{"compound": "anatase (titanium dioxide)", "system": "v_O-H_i associate, charge +1, atom: Ti with 6 O at 1.91 to 2.02 Å, 4.3 Å from the defect", "method": "HSE06 ΔSCF on r2SCAN geometries", "remark": "such values missed their lab check, which had only other elements; the H fills the vacancy", "core-level Ti 2p binding-energy shift (relative to the perfect crystal) [eV]": 0.18}
{"compound": "TiN(001)/m-HfO2(010)/TiN(001) (+3.7 O/nm²)", "system": "Ti atom (bonded to 5 N at 2.03 to 2.13 Å and 1 O at 2.14 Å; bonded to the added O; 2.2 Å into the electrode from the electrode's outer plane) at interstitial O (2.3 Å into the electrode from the electrode's outer plane) in a stack", "method": "PBEsol ΔSCF on r2SCAN geometries", "remark": "atoms' shifts narrowly missed their lab check; one small model of the interface; includes a wider rearrangement of the stack; atoms move off their sites", "core-level Ti 2p binding-energy shift (relative to the same atom without the defect) [eV]": 0.12, "initial-state part of the Ti 2p shift (relative to the same atom without the defect) [eV]": 0.18, "final-state (screening) part of the Ti 2p shift (relative to the same atom without the defect) [eV]": -0.06}
{"compound": "m-hafnium oxide", "system": "Ti_Hf-O_i associate, charge +2, atom: Ti with 8 O at 1.92 to 2.24 Å, part of the defect", "method": "r2SCAN ΔSCF", "remark": "such values missed their lab check, which had only other elements", "core-level Ti 2p binding-energy shift (relative to Ti on Hf's site at charge 0) [eV]": 0.62, "initial-state part of the Ti 2p shift (relative to Ti on Hf's site at charge 0) [eV]": 0.72, "final-state (screening) part of the Ti 2p shift (relative to Ti on Hf's site at charge 0) [eV]": -0.10}
{"compound": "a-SiO2 between two TiN(001) contacts (1.7 extra O/nm²)", "system": "Ti atom (bonded to 4 N at 2.08 to 2.12 Å; 2.1 Å from the defect's centre; 2.1 Å into the electrode from the electrode's outer plane) at an N vacancy (4.2 Å into the electrode from the electrode's outer plane) in a stack", "method": "PBEsol ΔSCF on r2SCAN geometries", "remark": "atoms' shifts narrowly missed their lab check; one small model of the interface", "core-level Ti 2p binding-energy shift (relative to the same atom without the defect) [eV]": -0.43, "initial-state part of the Ti 2p shift (relative to the same atom without the defect) [eV]": -0.40, "final-state (screening) part of the Ti 2p shift (relative to the same atom without the defect) [eV]": -0.03}
{"compound": "TiN(001)/m-ZrO2(010)/TiN(001) (+5.5 O/nm²)", "system": "Ti atom (bonded to 2 O at 1.81 to 2.21 Å and 4 N at 2.06 to 2.22 Å; 2.2 Å from the defect's centre; in the electrode's outer plane) at an N vacancy (in the electrode's outer plane) in a stack", "method": "LAK ΔSCF on r2SCAN geometries", "remark": "atoms' shifts narrowly missed their lab check; one small model of the interface; includes a wider rearrangement of the stack; atoms move off their sites", "core-level Ti 2p binding-energy shift (relative to the same atom without the defect) [eV]": -0.56}
{"compound": "TiN(001)/a-HfO2/a-SiO2/TiN(001) with 1.7 nm⁻² of excess O", "system": "Ti atom (bonded to 5 N at 2.00 to 2.14 Å and 1 H at 2.22 Å; bonded to the added H; in the electrode's outer plane against the amorphous HfO2) at H on O's site (2.1 Å into the amorphous HfO2 from the electrode's outer plane) in a stack", "method": "r2SCAN ΔSCF", "remark": "atoms' shifts narrowly missed their lab check; one small model of the interface", "core-level Ti 2p binding-energy shift (relative to the same atom without the defect) [eV]": -0.30}
{"compound": "tetragonal strontium titanate", "space_group": "I4/mcm", "system": "v_O-v_Ti associate, charge -2, on the O site with 2 Ti at 1.96 Å and 4 Sr at 2.67 to 2.85 Å, atom: Ti with 5 O at 1.78 to 1.95 Å, 2.1 Å from the defect", "method": "r2SCAN ΔSCF", "remark": "such values missed their lab check, which had only other elements", "core-level Ti 2p binding-energy shift (relative to the perfect crystal) [eV]": -0.29, "initial-state part of the Ti 2p shift (relative to the perfect crystal) [eV]": -0.42, "final-state (screening) part of the Ti 2p shift (relative to the perfect crystal) [eV]": 0.13}
{"compound": "orthorhombic Hf0.5Zr0.5O2 between TiN(111) electrodes with 5.6 more O per nm²", "system": "Ti atom (bonded to 3 N at 1.98 to 2.09 Å, 2 O at 2.17 to 2.18 Å and 1 Cl at 2.43 Å; bonded to the added Cl; in the electrode's outer plane that the polarization points away from) at Cl on O's site (1.6 Å into the orthorhombic Hf0.5Zr0.5O2 from the electrode's outer plane that the polarization points away from) in a stack", "method": "LAK ΔSCF on r2SCAN geometries", "remark": "atoms' shifts narrowly missed their lab check; one small model of the interface; the oxide has a head-to-head domain wall", "core-level Ti 2p binding-energy shift (relative to the same atom without the defect) [eV]": -0.42}
{"compound": "beta-silicon nitride", "space_group": "P6_3/m", "system": "Ti_Si-v_N associate, charge +1, on the N site with 3 Si at 1.73 Å, atom: Ti with 4 N at 1.86 to 2.76 Å, part of the defect", "method": "HSE06 ΔSCF on r2SCAN geometries", "remark": "such values missed their lab check, which had only other elements", "core-level Ti 2p binding-energy shift (relative to Ti on Si's site at charge 0) [eV]": 0.78}